Calculated properties

- InAs (F-43m), in biaxial tension in (110), equal strains in the plane, free along its normal: DFT-r2SCAN length of the most stretched In–As bond at 22% biaxial strain 3.227 angstrom